Computed values

Task: estimate the rev-vdW-DF2 result for KNbO3 (space group Pm-3m) (-2.4% uniaxial strain along [111]).
Answer: theoretical minimum direct band gap 2.024 eV

Task: estimate the mBJ result for In2GaAlSb4 (space group #115).
Answer: theoretical minimum direct band gap 0.786 eV

Q: What does PBE0@PBE give for Ta3NbO10 (space group #6) (biaxially strained by +2% in the (001) plane)?
A: The theoretical minimum direct band gap is 5.470 eV.

Task: estimate the HSE03 result for ZnGeTi2O6 (space group #146) (biaxially strained by -3% in the (0001) plane).
Answer: theoretical minimum direct band gap 2.273 eV

Q: What does PBEsol give for a sheet of ScSbSeTe2?
A: The theoretical minimum direct band gap is 0.462 eV.

Task: estimate the PBE result for Pb4Zn2SeTe5 (space group #6) (uniaxial [100] strain of +1%).
Answer: theoretical minimum direct band gap 0.952 eV

Q: What does GW (G0W0 from PBE) give for CdHgS2 (space group P3m1)?
A: The theoretical minimum direct band gap is 0.624 eV.

Task: estimate the HSE06 result for SnCdSSe (space group #25).
Answer: theoretical minimum direct band gap 1.567 eV